formula & symmetry & theory & heat of formation [eV atom⁻¹] \\
\hline
Ba9O24Si6Y2 & R-3 & DFT (r2SCAN) & -3.3 \\
Al7O48TcW12 & P1 & DFT (r2SCAN) & -2.5 \\
Mg3Ni2Ga & Fd-3m & DFT (r2SCAN) & -0.3 \\
AgTe2Y & P-421m & r2SCAN+rVV10 & -1.1 \\